Simulation summary

Calculations on ScF3 (scandium trifluoride) (Pnma) with r2SCAN+rVV10 yield a density of 4.05 g/cm³, an energy above competing phases of -4211 meV/atom and a cohesive energy of 6.00 eV/atom. In the lab, it shows a density of 4 g/cm³ (ScF3(II), orthorhombic, X-ray density, metastable phase made at 100 kbar). In the lab, ScF3 (Pm-3m) shows a cohesive energy of 5.86 eV per atom (heats of formation). With r2SCAN+rVV10, we obtain for K2ZnH4 (P21/m) (no spin) a density of 2.05 g/cm³ and a cohesive energy of 2.14 eV/atom. With r2SCAN+rVV10, we obtain for the cesium indium sulfide CsInS3 (P21/c) a density of 3.69 g/cm³, an energy above competing phases of 66 meV/atom and a cohesive energy of 3.43 eV/atom. Calculations on CuGa2 (Fm-3m) with r2SCAN meta-GGA yield a density of 7.09 g/cm³, a cohesive energy of 3.29 eV/atom and a states at Fermi level of 0.29 per eV per atom. Calculations on CsPH2 (Imm2) with r2SCAN meta-GGA yield a density of 2.56 g/cm³ and a cohesive energy of 2.56 eV/atom. Calculations on the Ba-Lu-Pt compound BaLuPt2 (Pmn21) with r2SCAN meta-GGA yield a density of 11.70 g/cm³, an energy above competing phases of 60 meV/atom, a cohesive energy of 5.51 eV/atom and a states at Fermi level of 0.53 per eV per atom. Calculations on HfGeSe (P4/nmm) with r2SCAN meta-GGA yield a density of 9.70 g/cm³, a cohesive energy of 5.30 eV/atom and a states at Fermi level of 0.113 per eV per atom. In experiments on it, the density is 9.8 g/cm³ (tetragonal, X-ray density from lattice parameters). Calculations on MgH2F4 (P21/c) with r2SCAN+rVV10 yield a density of 2.67 g/cm³, an energy above competing phases of 21 meV/atom and a cohesive energy of 4.03 eV/atom. With r2SCAN meta-GGA, we obtain for Rh6SiAsP (P3m1) a density of 9.52 g/cm³, an energy above competing phases of 6 meV/atom, a cohesive energy of 5.55 eV/atom and a states at Fermi level of 0.42 per eV per atom. With r2SCAN meta-GGA, we obtain for CsLiMoO4 (lithium cesium molybdate) (I-4) a density of 3.48 g/cm³ and a cohesive energy of 5.08 eV/atom. With r2SCAN+U, we obtain for K3MnO4 (I-42m) a density of 2.68 g/cm³ and an energy above competing phases of 67 meV/atom. Measurements on K3MnO4 (phase not stated) find a density of 2.78 g/cm³. Calculations on CsNbO3 (caesium niobate) (I4/mmm) with r2SCAN+rVV10 yield a density of 4.65 g/cm³, an energy above competing phases of 72 meV/atom and a cohesive energy of 5.92 eV/atom. Calculations on FeAsO4 (ferric arsenate) (C2221) with r2SCAN+U yield a density of 3.35 g/cm³ and an energy above competing phases of 39 meV/atom. In the lab, FeAsO4 (monoclinic, P21/c) shows a density of 4.32 g/cm³ (single crystal, specific gravity). With r2SCAN+rVV10, we obtain for CsSnCl3 (cesium tin trichloride) (R3c) a density of 3.54 g/cm³ and a cohesive energy of 3.35 eV/atom. Experiment gives CsSnCl3 (monoclinic, P21/c) a density of 3.46 g/cm³ (single crystal, X-ray density). With r2SCAN meta-GGA, we obtain for stolzite (PWO) a density of 8.35 g/cm³, an energy above competing phases of -66 meV/atom and a cohesive energy of 5.75 eV/atom. Experiment gives it a density of 8.3 g/cm³ (scheelite, single crystal). Calculations on the barium silver sulfide BaAg4S3 (P-1) with r2SCAN+rVV10 yield a density of 6.08 g/cm³ and a cohesive energy of 3.69 eV/atom.